First-principles data

r2SCAN+D3(BJ) run on VO3 [C2/m], N substituting for O (site 4 of 6), 1 in 24 (remark: doubtful: it includes the strain energy of another functional's geometry) finished: substitution energy = 4.77 eV
HSE06 run on Cr2Ta [Fd-3m], Ru atom occupying a Cr lattice site, substitution level 1/16 finished: substitution energy = -1.13 eV
r²SCAN run on Bi2Cs5K [P-6m2], Rb atom occupying a K lattice site, substitution level 1/4 finished: substitution energy = 0.02 eV
GGA-PBEsol run on Al2Ru [I4/mmm], Ag atom occupying a Ru lattice site, substitution level 1/16 finished: substitution energy = 2.25 eV
r2SCAN+SOC run on Ta2Ru [P-3m1], Hf substituting for Ta (next to 5 Ru and 3 Ta), 1 in 24 (remark: doubtful: it includes the strain energy of another functional's geometry) finished: substitution energy = -0.18 eV
optB88-vdW run on MoSi2-type AlCr2, Cd atom occupying an Al lattice site, substitution level 1/9 (remark: doubtful: it includes the strain energy of another functional's geometry) finished: substitution energy = 1.96 eV
GGA-PBEsol run on Au4In3Sb [I4/mmm], Al atom occupying an In lattice site (site 1 of 2), substitution level 1/12 finished: substitution energy = -0.14 eV
r²SCAN run on Sc2InGaN4 [Pmmm], C substituting for N (next to 2 Ga and 4 Sc), 1 in 16 finished: substitution energy = 3.98 eV
PET-OMat-S (machine-learned potential) run on La2FeZnC [P4/mmm], Ga substituting for Zn, 1 in 6 finished: substitution energy = -0.37 eV
r2SCAN+SOC run on Ba3Au2Zn2P4 [P-3m1], Ag substituting for Zn, 1 in 8 (remark: doubtful: it includes the strain energy of another functional's geometry) finished: substitution energy = 0.43 eV
LDA run on SbS2 [C2/m], Bi substituting for Sb (site 2 of 2), 1 in 12 (remark: doubtful: it includes the strain energy of another functional's geometry) finished: substitution energy = -0.21 eV
HSE06 run on AgBa3Sr3Zn2 [P31m], In atom occupying a Zn lattice site, substitution level 1/6 finished: substitution energy = -0.82 eV
TM run on strontium metasilicate (SrSiO3) [Pna2_1], Ge atom occupying a Si lattice site, substitution level 1/8 (remark: doubtful: it includes the strain energy of another functional's geometry) finished: substitution energy = 3.54 eV
LDA run on MgZn3Si2O8 [Imm2], Al substituting for Mg, 1 in 4 (remark: doubtful: it includes the strain energy of another functional's geometry) finished: substitution energy = 1.52 eV
BEEF-vdW run on molybdenum mononitride (MoN) [P6_3/mmc], Zr atom occupying a Mo lattice site (site 1 of 2), substitution level 1/36 (remark: doubtful: it includes the strain energy of another functional's geometry) finished: substitution energy = -2.28 eV
GGA-PBEsol run on 211 MAX phase AlCTa2, As atom occupying an Al lattice site, substitution level 1/8 (remark: doubtful) finished: substitution energy = 0.76 eV
SevenNet-l3i5 (machine-learned potential) run on O9ScSr3Ta2 [P-3m1], K atom occupying a Sr lattice site (site 2 of 2), substitution level 1/6 finished: substitution energy = 0.24 eV
HSE06 run on niobium(II) sulfide (NbS) [P-3m1], F atom occupying a S lattice site, substitution level 1/18 finished: substitution energy = -0.40 eV
r2SCAN+rVV10 run on Cu3Au-type Ni3Pt, Cu atom occupying a Pt lattice site, substitution level 1/8 (remark: doubtful: the cells may be in different spin or electronic states, so their differences needn't come from the stated change) finished: substitution energy = 0.54 eV
r2SCAN+rVV10 run on LiLa2FeO6 [R-3], Pt substituting for Li, 1 in 4 (remark: not the ground state) finished: substitution energy = 2.96 eV
HSE06+D3(BJ) run on FHHgO [P2_12_12_1], Sb atom occupying a Hg lattice site, substitution level 1/8 finished: substitution energy = -0.77 eV
vdW-DF-cx run on AlCTi2 MAX phase, Ge atom occupying a C lattice site, substitution level 1/8 (remark: doubtful: it includes the strain energy of another functional's geometry) finished: substitution energy = 3.89 eV
r²SCAN run on Zn2SiO4 [I-42d], Mg substituting for Zn, 1 in 8 finished: substitution energy = -2.79 eV
GGA-PBEsol run on ZrTa2NbN4 [P4mm], Sn substituting for Zr, 1 in 4 finished: substitution energy = 6.53 eV
GGA-PBEsol run on La4GeAs2 [I-42d], P substituting for As, 1 in 8 finished: substitution energy = -0.04 eV
GGA-PBEsol run on MgPd6Ta [P4/mmm], In atom occupying a Mg lattice site, substitution level 1/4 finished: substitution energy = -0.03 eV
r²SCAN run on AuSr2Zn3 [Fmmm], Cd atom occupying a Zn lattice site (site 2 of 2), substitution level 1/18 finished: substitution energy = 0.01 eV
r2SCAN+SOC run on Al9Mg5 [R-3m], Pb atom occupying an Al lattice site (site 1 of 3), substitution level 1/36 (remark: doubtful: it includes the strain energy of another functional's geometry) finished: substitution energy = 0.75 eV
mBEEF run on TaNbMoMn [P4mm], Fe substituting for Mn, 1 in 8 (remark: doubtful: it includes the strain energy of another functional's geometry) finished: substitution energy = -0.05 eV
HSE06 run on SbTe [P-3m1], Be atom occupying a Sb lattice site (site 2 of 3), substitution level 1/18 (remark: doubtful: it includes the strain energy of another functional's geometry) finished: substitution energy = 0.18 eV
optB88-vdW run on GaLaPd [P-6m2], Al atom occupying a Ga lattice site, substitution level 1/12 (remark: doubtful: it includes the strain energy of another functional's geometry) finished: substitution energy = 0.18 eV
r2SCAN+rVV10 run on magnesium boronitride (Mg3BN3) [P6_3/mmc], Pd atom occupying a Mg lattice site (3-fold site), substitution level 1/24 finished: substitution energy = 3.99 eV